GW (G₀W₀@r²SCAN) run on Ba2SrNiO4 (C2/c) finished: theoretical electronic band gap = 2.78 eV
PET-MAD-S 1.6 (machine-learned potential) run on Mg2CdSn2Te5 (No. 160), in the unit cell of Mg2CdZn2Te5 finished: minimum optical phonon frequency ω_min at the Γ point (imaginary modes negative) = -36.42 1/cm
HISS run on FeCu4S4 (No. 121), +2% uniaxial strain parallel to [001] finished: total magnetic moment per atom = 0.44 Bohr magnetons per atom
DFT-HSE06 run on TaV2C3 (No. 187) finished: theoretical electronic band gap = 0.00 eV
DFT-r2SCAN run on V4AuSiC2 (No. 187) finished: atomic volume = 11.8 Å³ per atom
rVV10 run on NiTe (No. 166) finished: density of states within about 0.2 eV of the Fermi energy = 0.748 states/eV per atom, avg. Fermi velocity vF = 4.614 10⁵ m/s
DFT-PBEsol run on BaSe3 (No. 63) finished: bulk elastic modulus = 21 GPa
DFT-PBEsol run on RaMg2TeS2 (Immm) (remark: doubtful) finished: mean high-frequency relative permittivity = 5.965, n_avg (long-wavelength limit, mean over directions) = 2.442